Simulation summary

DFT-HSE06 gives the (110) surface of LaYAu4 (P4/mmm) (10.6 Å film) (remark: doubtful: it includes the strain energy of another functional's geometry) a surface energy σ of 0.8 J/m2.
SG4 predicts that the (0 0 1) surface plane of Cu4Ni3Hf2 (C2/m, no. 12) (12.0 Å film) (remark: doubtful: it includes the strain energy of another functional's geometry) has a surface energy σ of 1.9 J/m2.